Formula, Symmetry, System, Functional, Remark, Result
intralayer interstitial O_i in unsupported monolayer BiOCl, -, -, dielectric-dependent range-separated hybrid r2SCAN, the same atoms are lower as another defect; such values missed their lab check, acceptor level (0/-1) above E_v 4.66 eV; acceptor level (0/-1) below E_c 0.27 eV; ε(0/-1) − E_vac -4.15 eV; transition level (+2/0) above E_v 1.15 eV; transition level (+2/0) below E_c 3.78 eV; ε(+2/0) − E_vac -7.65 eV
the first transition state in the aqueous cleavage of the Ge-Ge bond of GeH(GeH3)F-GeH3 (a cluster model of germanium) by HF, -, "3 further explicit waters, etchant at 1 mol/L, associative path; at this point: Ge-F forms and 2 H transfers", B3LYP-D4/C-PCM, -, "length of the Ge–Ge bond to the leaving group 2.435 Å; imag. freq. (abs. value) 366 1/cm; incipient Ge–F bond length 2.330 Å; ∠(forming bond, bond to LG) 82 deg"
Si(110) with a monolayer of H (one on each outermost Si atom), -, "etch step (*Si)SiH3 + H(g) → *Si• + SiH4(g) (H• breaking the last Si-Si back bond; once the site has reacted with 2 H2), 1.25 nm² cell", RPBE//r2SCAN+rVV10, not checked against measurements; may include the relief of strain in an etched pit, ΔE (separated reactants → separated products) -2.72 eV; reaction energy from separated reactants to adsorbed products -2.46 eV; energy required to desorb the volatile reaction product -0.26 eV
[Fe(CN)3(H2O)3]⁻(aq), -, "octahedral, quintet, ligand bound by 3 C; ligand, in any protonation state: cyanide", ωB97M-V/SMD//B3LYP-D4 with 12 explicit outer waters, a species may have a lower form, total IAO charge on the outer water molecules 0.04 e
aqueous-phase reaction between HOCl and SiH2(SiH3)2 forming HCl and SiH2(SiH3)(OSiH3), -, "undissociated molecules at 1 mol/L in pure water, no explicit solvent", ωB97M-V/C-PCM//B3LYP-D4, checked against only a few measurements, Gibbs free energy change for the reaction at 25 °C -410.0 kJ mol⁻¹
gas-phase negative ion formation via e⁻ + Al(CF3)Cl2 → Al(CF3)Cl⁻ + Cl, -, -, PBE0-D3(BJ)//ωB97X-D3(BJ), not checked against measurements, thermochemical onset at 0 K 2.59 eV
Ru, P6_3/mmc, "brittle cleavage on a (0001) plane containing an interstitial nitrogen layer, 3.95 N per nm² or 1 per 4 primitive cells of the plane, neutral cell, cut between atomic planes 2.13 Å apart", r²SCAN, -, unrelaxed E_sep (opening δ = 2.2 Å) 4.415 J m-2; decohesion energy for complete rigid separation 4.693 J m-2
the reaction CCCC* → CCC* + C* on Al-terminated θ-CuAl2(001), -, -, harmonic transition-state theory on RPBE//rev-vdW-DF2, a much lower path may exist, log10 of the rate constant of the forward reaction in s⁻¹ at 200 °C -3.0; log10 of the rate constant of the forward reaction in s⁻¹ at 300 °C -0.2; log10 of the rate constant of the forward reaction in s⁻¹ at 400 °C 1.8
In–N bond cleavage in In(OH)2(H2O)-NH2 (a cluster model of InN) by HCl in aqueous solution, -, "3 further explicit waters, etchant at 1 mol/L, its parts already together, a path on which the metal first binds the new group", PBE0-D3(BJ)/SMD//B3LYP-D4, this method missed its lab check; includes the metal's uptake of water; the metal may hold too few waters, "free energy of the pre-reaction complex with respect to the isolated reactants at 25 °C -45.0 kJ mol⁻¹; Gibbs energy of activation Δ‡G for TS1 measured from the isolated reactants (formation of the In-Cl bond, 25 °C) -33.1 kJ mol⁻¹; ΔG(separated reactants → intermediate) at 25 °C, with the bond still intact and a new ligand other than water on the metal -69.2 kJ mol⁻¹; free energy of the second transition state (In–N bond breaking) relative to the isolated reactants at 25 °C -25.3 kJ mol⁻¹; ΔG(separated reactants → product complex) at 25 °C -55.8 kJ mol⁻¹"
HfN, Fm-3m, F bound to the Hf vacancy, r²SCAN, not checked against measurements, log₁₀ c_v for 50% F trapping at 100 °C (c_v in vacancies per host atom) -21.9; log₁₀ c_v for 50% F trapping at 400 °C (c_v in vacancies per host atom) -12.7; log₁₀ c_v for 50% F trapping at 800 °C (c_v in vacancies per host atom) -8.4
Al substituting for Rh at the Σ3 (111)[1-10] symmetric tilt grain boundary in CsCl-type RhAl, -, one antisite atom per 0.61 nm², RPBE, not checked against measurements; the fracture surfaces are metastable, "Rice-Wang Δ(2γ_int) per antisite atom, negative if embrittling, with the antisite atom at its most stable site on either fracture surface -0.77 eV"
C, Fd-3m, "substitutional copper dopant, net spin 2 μB at charge +1 and 3 μB at charge 0", DD-r2SCAN, the spin is unsure, donor level (+1/0) above E_v 0.92 eV; donor level (+1/0) below E_c 4.67 eV
β-Ga2O3, -, "carbon at an interstitial site, net spin 1 μB at charge -1 and 0 μB at charge -2", HSE06 + one-dimensional multiphonon theory, "depends on where the coupling is taken; such values missed their lab check badly, and real capture can be far faster", "σ_n (direct multiphonon, 300 K, q = -1) 1.3e-22 cm²; σ_n (direct multiphonon, 150 K, q = -1) 1.2e-23 cm²; σ_n (direct multiphonon, 450 K, q = -1) 5.1e-22 cm²; nonradiative electron capture coefficient at 300 K, direct multiphonon emission, for a center initially in charge state -1 3e-15 cm³/s; activation energy of the electron capture cross-section near 300 K, charge state -1 0.09 eV"
gas-phase ion-pair dissociation e⁻ + MoO2Cl → MoOCl⁺ + O⁻ + e⁻, -, -, CCSD(T)//ωB97X-D3(BJ), not checked against measurements; some of this molecule's thresholds have a large triples correction, thermochemical onset at 0 K 13.28 eV
nitrogen-on-oxygen substitutional defect in amorphous indium-gallium-zinc oxide (In:Ga:Zn molar ratio of 2:2:1), -, "at an O site originally bonded to Ga at 1.79 Å, In at 2.10 Å, In at 2.12 Å, Fermi level at the conduction band minimum, against ½N2 and ½O2", HSE06 (relaxed in HSE06), "a learned potential made the glass; not checked against measurements, and a related check on crystals missed; one site in one model", E^f (q = +1) 6.28 eV; E^f (q = 0) 4.56 eV; E^f (q = -1) 4.00 eV
bare Cu(110), -, "reaction Hf(NMe2)4 → Hf(NMe2)3* + NMe2* (Hf(NMe2)4 = tetrakis(dimethylamido)hafnium) at a full inhibitor layer of butanethiol (bound by BuSH → C4H9S* + ½ H2; 5.6 per nm²), less one molecule per cell,, 1.08 nm² cell, gas at 10 Pa", transition-state theory on optB88-vdW//r2SCAN+rVV10, "not checked against measurements; a surface atom is drawn up, over an unknown barrier; from a constrained structure, not a true saddle; the final products' energy is unknown; the inhibitors move aside, over an unknown barrier; with estimated vibrations", "log10 of the net turnover frequency in s⁻¹ at 150 °C, neglecting competing reactions -37.8; log10 of the net turnover frequency in s⁻¹ at 250 °C, neglecting competing reactions -31.6; log10 of the net turnover frequency in s⁻¹ at 350 °C, neglecting competing reactions -27.4"